Computed values

## a 4-atom Au cluster on α-cristobalite SiO2(101) with 4.9 F per nm², lowest form found, unreacted with the surface
rev-vdW-DF2 results
remark: the same calculation in r2SCAN+rVV10 missed its lab check
island binding energy per atom with respect to well-separated adatoms (> 0 if bound): 1.51 eV
reaction energy for cluster(N) → cluster(N−1) + isolated adatom, all adsorbed: 2.44 eV
E_f/atom, referenced to the bulk metal: 1.66 eV
Eb = (E_slab + n E_atom − E_cluster/slab)/n: 1.71 eV
binding energy relative to separate adsorbed clusters of 2 and 2 atoms (positive if bound): 1.22 eV

## ZnInGaO4 (R3m), interstitial Fe
DD-RSH-CAM results
remark: this charge state isn't settled
dNN(Fe–O) at q = +2: 2.01 angstrom

## adsorbed Ta(CO)3 on Al-terminated Al3Ta(110)
RPBE//rev-vdW-DF2 results
remark: the same calculation in rev-vdW-DF2 missed its lab check
E_f (vs. Ta(s), CH4(g), H2O(g), H2(g)): 5.22 eV

## AlMe3 adsorbed on aminated monoclinic HfO2(001), with 3.8 bridging NH2 and 3.8 bridging OH per nm², coverage 0.95 per nm², intact
RPBE-D3//r2SCAN+rVV10 results
remark: not checked against measurements; the surface is metastable, as it has a lower form
adsorption energy with respect to half a free trimethylaluminum dimer: -0.92 eV

## one Fe atom on a free-standing pristine WSe2 monolayer with the trigonal prismatic 1H structure, where it lands
r2SCAN+rVV10 results
net atomic charge of Fe from Bader analysis: 0.52 e
Hirshfeld magnetic moment of Fe: 2.35 μB
M_tot: 2 μB
d_min(Fe–Se): 2.25 angstrom
d_min(Fe–W): 2.59 angstrom

## beta-carborundum, B_i, in the lowest form on its migration path
GGA-PBEsol results
remark: not checked against measurements
relaxation volume (charge state +3, electron reservoir at the VBM): 2.0 Å^3
ΔV_rel (q = +3, EF = EC): 0.1 Å^3

## unsupported (110) nanosheet comprising 4 cationic layers of orthorhombic Pca21-ZrO2, polar axis c, bare
HSE06 on r2SCAN+rVV10 geometries results
remark: not checked against measurements
E_surf (mean of both faces): 1.45 J m-2
ΔE vs. bulk monoclinic (P21/c): 905.4 meV per cation
parent-crystal ΔE vs. bulk monoclinic (P21/c): 62.7 meV per cation
magnitude of the vacuum potential step across the slab: 0.00 eV

## Mo(110), with half a layer of O in threefold hollows (2×1), tetrakis(dimethylamido)hafnium adsorbed, 1.12 nm² cell
transition-state theory on optB88-vdW//r2SCAN+rVV10 results
remark: not checked against measurements; the adsorbed molecule has a nearly broken bond
Ea(molecular desorption, 250 °C) in the Arrhenius rate law: 2.90 eV
log10(k_des/s⁻¹) for molecular desorption at 150 °C: -10.7
log10(k_des/s⁻¹) for molecular desorption at 250 °C: -4.0
log10(k_des/s⁻¹) for molecular desorption at 350 °C: 0.4
log10(k_des/s⁻¹) for molecular desorption at 450 °C: 3.6

## H2 adsorbed on O-precovered Ru(10-15) with 8.9 O atoms per nm², 1.35 nm² cell
r2SCAN+rVV10//rev-vdW-DF2 results
remark: the same calculation in rev-vdW-DF2 missed its lab check on clean surfaces; it may split as it lands; the search may have missed a lower arrangement of the layer
shift in adsorption energy vs. the clean surface (positive if weaker): 0.42 eV

## H at an interstitial site in amorphous Ga-Zn oxide (Ga:Zn = 1:5 at. ratio), mean over sites
HISS + transition-state theory with r2SCAN prefactors results
remark: a learned potential made the glass; not checked against measurements
lg(k/s⁻¹) of the lowest-barrier H⁺ hop to a different O at 100 °C, charge state +1: 2.7
lg(k/s⁻¹) of the lowest-barrier H⁺ hop to a different O at 250 °C, charge state +1: 5.6
lg(k/s⁻¹) of the lowest-barrier H⁺ hop to a different O at 400 °C, charge state +1: 7.2

## diamond cubic Si (Fd-3m), Ge on Si's site next to Zn on Si's site, charge -1, spin 1/2, about Cs symmetry, nucleus: Si with 4 Si at 2.35 to 2.36 Å, 5.97 Å from the atom with the most spin
DD-PBE0 on HSE06 geometries results
remark: sensitive to the k-mesh
spin density integrated over the atom's Voronoi cell: 0.024 electrons

## an N dangling bond (backed by three Ga) near the interface of Al2O3 on GaN(0001), 1.0 Å into the GaN from interface 2, the N face, (000-1), of GaN against Al2O3, total charge +1, reaction: among the atoms of N-H + H on an anion, a step that breaks N-H, O-H, Al-O, Al-O and Al-O and forms N-H, O-Al and O-H
HSE results
remark: one path at one site in one model; not checked against measurements
FS energy vs. bare neutral DB, H2(g) and a hole at the GaN VB edge: -4.16 eV

## Σ29(423)[11-2] symmetric tilt GB in fcc Ir
RPBE results
remark: the same calculation in r2SCAN missed its lab check
γGB: 1.445 J m-2

## reaction Rh(C2H4)2Cp(g) + 10 O2(g) → Rh(s) + 9 CO2(g) + 9/2 H2(g) + 2 H2O(g)
rev-vdW-DF2 results
remark: this method missed its lab check, putting depositions too far uphill
reaction energy (electronic): -41.05 eV
reaction free energy ΔG(T = 200 °C, pi = 1 bar for each gas): -43.85 eV
reaction free energy ΔG(T = 300 °C, pi = 1 bar for each gas): -44.33 eV
reaction free energy ΔG(T = 400 °C, pi = 1 bar for each gas): -44.83 eV

## β-Si3N4(0001) with 6.0 NH2 and 6.0 NH per nm², band of the Si-Cl stretch of Cl bonded to Si (mixed with the torsion of NH2 bonded to Si; skeletal bend at Si bonded to two C, Cl and N; one mode per cell) at the reacting site after the step N-H* + SiMe3Cl → N-SiMe2Cl* + CH4, 1.5 nm² cell
rev-vdW-DF2 results
remark: the product may have lower forms
bond length averaged over the stretching bonds: 2.122 angstrom

## fluorinated α-Al2O3(0001), with 15.3 bridging F per nm², after adsorbing 4.4 HF per nm², 1.37 nm² cell
HSE06//r2SCAN+rVV10 results
remark: a rebuilt layer, which a real surface needn't reach
vacuum-referenced valence-band maximum (VBM) of the slab: -9.21 eV
vacuum-aligned CBM energy of the slab: -1.34 eV

## hydroxylated bixbyite Y2O3(111), with 3.1 bridging OH per nm², after replacing 0.5 OH per nm² by Cl, reaction OH(surface) + HCl(g) → Cl(surface) + H2O(g), 1.94 nm² cell
rev-vdW-DF2//r2SCAN+rVV10 results
remark: not checked against measurements
avg. reaction energy, zero to current coverage: -0.99 eV

## beta1-Cu3Al, r2SCAN structure
HSE06 + Boltzmann transport with a constant mean free path results
remark: the same calculation in r2SCAN missed its lab check; the lattice has imaginary phonons at 295 K in one or more functionals
normal Hall coefficient at 295 K (low field, negative for n-type conduction): 0.481 ×10⁻¹⁰ m³/C

## asymmetric Σ17 61.9° (1 -5 5)/(-7 -1 1) GB in fluorite-type CoSi2 with interstitial C, site ranked 35 of 107 from the most stable by a learned potential, 0.99 solute atoms per nm²
r²SCAN results
remark: not checked against measurements; it moved off that site as it relaxed; may depend on the cell's size
solute segregation energy with respect to its preferred site in bulk CoSi2 (negative = favourable): -0.42 eV

## bare (100) face of TiN, reaction Ru(C6H6)(chd) → Ru(chd)* + C6H6* (Ru(C6H6)(chd) = (benzene)(1,3-cyclohexadiene)ruthenium) at a full inhibitor layer of acetylacetone (enol) (bound by Hacac → C5H7O2* + ½ H2; 3.4 per nm²), less one molecule per cell,, 1.78 nm² cell
r2SCAN+rVV10 results
remark: not checked against measurements
ΔE_rxn (separated reactants → adsorbed products): 0.24 eV

## gas-phase dissociative ionization e⁻ + ZnMe(NEt2) → Zn(NEt2)⁺ + CH3 + 2 e⁻
B2GP-PLYP-D3(BJ)//ωB97X-D3(BJ) results
remark: not checked against measurements
thermodynamic threshold (T = 0 K): 10.30 eV

## tetragonal HfVSi (#129), r2SCAN structure
HSE results
ballistic conductance per unit area across the (001) plane: 0.299 ×10¹⁵ S/m²
ballistic conductance per unit area across the (100) plane: 0.543 ×10¹⁵ S/m²
ballistic conductance per unit area across the (110) plane: 0.473 ×10¹⁵ S/m²
ballistic conductance per unit area across the (101) plane: 0.498 ×10¹⁵ S/m²
ballistic conductance per unit area across the (111) plane: 0.466 ×10¹⁵ S/m²

## clean Cu(111) single-crystal surface, ordered monolayer of the carboxylic acid C12H22O2 (R-COOH → RCOO* + ½ H2, R = undec-10-enyl), 4.55 molecules per nm², 1 per cell
BEEF-vdW on rev-vdW-DF2 geometries results
remark: this kind of calculation missed its lab check; such changes were mostly too negative
ΔWF upon coating: -0.53 eV